potassium palladium selenide (K₂PdSe₂) (space group Cmc2₁) (cell parameters taken from K₂PdS₂) was studied in r2SCAN, where its median energy of the optical transitions equals 4.554 eV.
As2 Cs1 O8 Ta1 (space group C2/m) was studied in TASK, where its median energy of the optical transitions equals 10.88 eV.
Within MS-B86bl, MoO3-II (space group P21/m) (-0.5% biaxial strain in the (001) plane) is found to have a median energy of the optical transitions of 5.658 eV.
ordered CuBS₁.₅Se₀.₅ (space group Pc) (+3% [100] uniaxial strain, lateral dimensions fixed) was studied in r2SCAN, where its median energy of the optical transitions equals 5.605 eV, its energy relative to the unstrained cell equals 8.344 meV/atom and its uniaxial stress, positive in tension equals 6.042 GPa.
InNbP2O8 (space group C2/m) (at 6 GPa) was studied in r2SCAN, where its median energy of the optical transitions equals 5.075 eV.
Within PBEsol, barium lutetium palladium oxide (BaLu₂PdO₅) (space group P4/mbm) is found to have a median energy of the optical transitions of 7.111 eV.
Sc4P2SbAsO16 (space group Immm) (+1.2% uniaxial strain along [010]) was studied in PBEsol, where its median energy of the optical transitions equals 8.240 eV, its energy relative to the unstrained cell equals 1.305 meV/atom and its uniaxial stress, positive in tension equals 3.758 GPa.
LaBiIn2O6 (space group Pmn21) (+1% biaxial strain in the (010) plane, other dimensions held) was studied in r2SCAN, where its median energy of the optical transitions equals 7.069 eV.
lead zinc fluoride (Pb₂ZnF₆) (space group I4/mmm) was studied in PBEsol, where its median energy of the optical transitions equals 7.726 eV and its hole mass (harmonic mean over directions) equals 1.132 m_e.
Within TASK, As1 Cd1 Cs2 H1 (space group P2₁/m) is found to have a median energy of the optical transitions of 5.542 eV.
γ-tellurium dioxide (space group P2₁2₁2₁) (+2% [001] uniaxial strain, lateral dimensions fixed) was studied in HSE06, where its median energy of the optical transitions equals 8.251 eV, its energy relative to the unstrained cell equals 0.362 meV/atom and its uniaxial stress, positive in tension equals 0.348 GPa.
Within PBEsol, BeCu2GeS4 (space group I-4) (-1% biaxial strain in the (001) plane) is found to have a median energy of the optical transitions of 4.532 eV, an energy relative to the unstrained cell of 1.382 meV/atom and a mean in-plane stress, positive in tension of -1.235 GPa.
zinc peroxide (ZnO₂) (space group Pa-3) was studied in BLYP, where its median energy of the optical transitions equals 9.101 eV.
palmierite-type barium orthovanadate was studied in LAK, where its median energy of the optical transitions equals 7.961 eV.
Within optB86b-vdW, calcium tin telluride (CaSn₂Te₃) (space group P-3m1) is found to have a median energy of the optical transitions of 2.458 eV.
ZnTa2O6 (space group P42/mnm) (+1.5% biaxial strain in the (100) plane) was studied in PBEsol, where its median energy of the optical transitions equals 6.165 eV, its energy relative to the unstrained cell equals 4.145 meV/atom and its mean in-plane stress, positive in tension equals 4.077 GPa.